Calculated properties

- rhombohedral Ge₄C (space group R3m), +1% (0001) biaxial strain: HSE12 (remark: doubtful) calculated min. direct gap 0.234 eV
- rhombohedral In₂B₃P₄As (space group R3m): r2SCAN+D4 (remark: doubtful: it includes the strain energy of another functional's geometry) heat of formation -0.09 eV/atom
- tetragonal NaMnSb (space group P4/nmm), -1% strain applied along the [100] axis: r²SCAN net spin moment 0.00 μB per atom
- triclinic Zn₉AlGa₂ (space group P1̄): GGA-PBEsol volume 14.9 Å3/atom
- tetragonal SnSi₅ (space group I4̄m2): mBJ directionally averaged hole effective mass (harmonic mean) 0.231 m₀
- hexagonal Zr₃Ti₃Ge₂As (space group P6̄2m): PBEsol+DMFT maximum long-time d-shell magnetic moment in the paramagnetic phase 0.073 μB, instantaneous d-shell moment (maximum over sites) 1.638 μB, mass enhancement factor 1.105
- monoclinic BiSbSSe₂ (space group C2/m): rVV10 incompressibility 39 GPa
- YTiNO2 (space group I212121): r2SCAN+D3(BJ) volume 11.4 Å3/atom
- tetragonal Ag₂HgGeTe₄ (space group I4̄), -1.5% (001) biaxial strain: MACE-MPA-0 (machine-learned potential) volume 33.4 Å3/atom
- rhombohedral Ga₇P₂N₂Sb₃ (space group R3m): SevenNet-l3i5 (machine-learned potential) heat of formation -0.02 eV/atom
- trigonal Hf₃Se₄Te₂ (space group P3̄m1): rVV10 heat of formation -1.10 eV/atom
- tetragonal Ti₂FeIr₂PdAl₂ (space group P4̄m2): HSEsol calculated band gap 0.00 eV
- ZnSc2SnN4 (space group I-4): GGA-PBEsol calculated band gap 2.14 eV
- ZrCoZn (space group Cmcm): HSE06 Debye temperature derived from elastic moduli 391.4 K
- tetragonal PtZnSi₄N₄ (space group P4₂/mcm): HISS calculated min. direct gap 2.863 eV, directionally averaged hole effective mass (harmonic mean) 1.811 m₀, elastic stiffness constant C11 42.88 GPa, elastic stiffness constant C12 41.14 GPa, elastic stiffness constant C13 50.33 GPa, elastic stiffness constant C33 75.00 GPa
- orthorhombic GaAl₅As₆ (space group C222): GGA-PBEsol calculated min. direct gap 1.353 eV
- orthorhombic Al₅As₃Se₃ (space group Pmm2): GGA-PBEsol (remark: doubtful) total (electronic + ionic) dielectric constant 10.3
- orthorhombic HgZnS₂ (space group Pna2₁): GGA-PBEsol frequency of the lowest Γ-point optical mode (negative values denote imaginary frequencies) 31.11 cm-1
- MgZrRu4 (space group F-43m), +3% biaxial strain in the (001) plane: HSE06 volume 16.0 Å3/atom
- trigonal Rb₂KAt₃ (space group P3̄m1): HSE06 calculated min. direct gap 3.879 eV
- IrAu3 (space group I4/mmm): RPA@r2SCAN heat of formation 0.37 eV/atom
- cubic NaCdBi (space group F4̄3m): HSEsol calculated band gap 0.00 eV
- scheelite ScVO₄, -1.5% (001) biaxial strain: GGA-PBEsol energy relative to the unstrained structure 5.162 meV/atom, mean in-plane stress σ_∥ (positive = tensile) -5.474 GPa
- orthorhombic SnSi₅Ge₄ (space group Imm2): GFN1-xTB (tight binding) highest zone-center phonon frequency of the computed cell 356.6 cm-1